DFT results

Compound	Symmetry	Case	experimental value	Functional	Remark	Result
HfZrS3Se	P3m1, no. 156	neutral point defect Va_S (site 2 of 3), 24-site supercell, all Δμ = 0 relative to the elemental phases	-	DFT (PBE)	doubtful: it includes the strain energy of another functional's geometry	energy of formation 4.15 eV
gamma-ZrH	P42/mmc	(101) surface, 5.4 Å film	-	DFT (PBE)	-	slab thickness between the outermost nuclei 4.386 angstrom; shortest interatomic distance d_min 2.012 angstrom
InGa2Al3As6	P1, no. 1	neutral point defect In_Al (site 3 of 3), 24-site supercell, all Δμ = 0 relative to the elemental phases	-	MACE-MPA-0+D3(BJ) (machine-learned potential)	-	energy of formation 0.70 eV
Ni3Cu	I4/mmm, no. 139	-	-	SevenNet-l3i5 (machine-learned potential)	-	mean atomic volume 11.0 Å^3/atom
ilmenite nickel titanium oxide(0001) slab	R-3, no. 148	slab thickness = 9.0 Å	-	DFT (PBEsol)	-	surface energy 1.34 J m⁻²
rock-salt CrN	Fm-3m	(110) surface, 4.3 Å film	-	DFT (PBE)	not the ground state; doubtful: it includes the strain energy of another functional's geometry	surface energy 1.87 J m⁻²
cobalt monoaluminide	R-3m, no. 166	neutral point defect Al_Co, 32-site supercell	-	DFT (PBEsol)	-	mean outward relaxation of the nearest neighbours around the defect 0.041 angstrom; maximum host-atom displacement Δr_max 0.112 angstrom
BaSr2Co3O6	C2	-	-	PET-OMat-S (machine-learned potential)	-	G_Hill 28.34 GPa; VRH Young's modulus 76.60 GPa; highest Gamma-point phonon wavenumber of the calculated cell 564.3 cm⁻¹; enthalpy of mixing ΔH_mix from the P3121 end members BaCoO2 and SrCoO2 -0.024 meV atom⁻¹; Poisson's ratio from the Hill-averaged bulk and shear moduli 0.352; polycrystalline longitudinal elastic wave velocity v_l 4.993 km/s
corderoite (Hg3S2Cl2)	I213	Se substituting for Cl, 12.5% Se	undoped Hg3S2Cl2 (I213): band gap 2.56 eV (indirect)	r2SCANh	doubtful	calculated largest eigenvalue gap in the neighborhood of the Fermi level 1.558 eV
SiGe11	P3m1, no. 156	point defect Ga_Si, 1/4 substitution	-	DFT (PBE)	doubtful	ΔE_sub 0.01 eV
InGaAl2N4	P2221, no. 17	neutral point defect Va_Al (site 2 of 2), 32-site supercell	-	DFT (PBE)	-	mean outward relaxation of the nearest neighbours around the defect 0.231 angstrom; maximum host-atom displacement Δr_max 0.237 angstrom
TaNbWC3(010) slab	Imm2, no. 44	slab thickness = 8.9 Å	-	PET-MAD-S 1.6 (machine-learned potential)	-	surface energy 1.21 J m⁻²
platinum disulphide	P-3m1, no. 164	two-dimensional (2D) nanosheet, 2 layers thick	-	DFT-LDA	-	ionization potential (IP) 5.60 eV
Se	Pbam	I substituting for Se, 12.5% I	-	DFT (PBEsol)	-	average nearest-neighbor distance at the 6-coordinate dopant site 3.276 angstrom; ΔV_atom/V_atom 28.15 %
Zr2Ti3N5	R-3m, no. 166	vanadium dopant on a Ti site (site 1 of 2), 1/12 substitution	-	r2SCAN meta-GGA	-	ΔE_sub 1.68 eV
rock-salt SrS	Fm-3m	Se substituting for S, 1 in 27	-	r2SCAN meta-GGA	-	ΔE_sub 0.28 eV